{"compound": "a-Al₀.₅₅Mg₀.₃₁Si₀.₁₄O₁.₄₂", "method": "a learned potential", "density [g/cm3]": 2.787, "atomic density (N) [atoms/nm³]": 82.81, "mean cation coordination number": 4.40}
{"compound": "a-InSnGaOx (In:Sn:Ga = 56:38:6)", "method": "r2SCAN+rVV10", "remark": "a learned potential made the glass", "density [g/cm3]": 6.688, "elastic modulus (E) [GPa]": 115, "mean cation coordination number": 5.65, "average bond length [Å]": 2.108, "formation energy [eV atom⁻¹]": -1.79}
{"compound": "a-Ge₀.₄Te₀.₃₃As₀.₂₇", "method": "r2SCAN+rVV10", "remark": "a learned potential made the glass", "density [g/cm3]": 5.230, "elastic modulus (E) [GPa]": 32.4, "average coordination number": 3.09, "average bond length [Å]": 2.579, "formation energy [eV atom⁻¹]": 0.0793}
{"compound": "a-Se₀.₉₅Ge₀.₀₅", "method": "r2SCAN+rVV10", "remark": "a learned potential made the glass", "density [g/cm3]": 4.189, "elastic modulus (E) [GPa]": 11.6, "average coordination number": 2.10, "average bond length [Å]": 2.362, "formation energy [eV atom⁻¹]": 0.0504}
{"compound": "a-Zr₀.₃₅Te₀.₆₅Ox", "method": "r2SCAN+rVV10", "remark": "a learned potential made the glass", "density [g/cm3]": 5.346, "elastic modulus (E) [GPa]": 60.1, "mean cation coordination number": 4.69, "average bond length [Å]": 2.029, "formation energy [eV atom⁻¹]": -1.99}
{"compound": "a-As22Ge14Se64", "method": "r2SCAN+rVV10", "remark": "a learned potential made the glass", "density [g/cm3]": 4.233, "elastic modulus (E) [GPa]": 13.8, "average coordination number": 2.50, "average bond length [Å]": 2.404, "formation energy [eV atom⁻¹]": -0.111}
{"compound": "a-Se₀.₅₄Si₀.₂₅Ge₀.₂₁", "method": "r2SCAN+rVV10", "remark": "a learned potential made the glass", "density [g/cm3]": 3.821, "elastic modulus (E) [GPa]": 24.1, "average coordination number": 2.91, "average bond length [Å]": 2.382, "formation energy [eV atom⁻¹]": -0.239}
{"compound": "amorphous In63Si26Sn11 oxide", "method": "r2SCAN+rVV10", "remark": "a learned potential made the glass", "density [g/cm3]": 5.652, "elastic modulus (E) [GPa]": 94.1, "mean cation coordination number": 5.20, "average bond length [Å]": 2.037, "formation energy [eV atom⁻¹]": -2.11}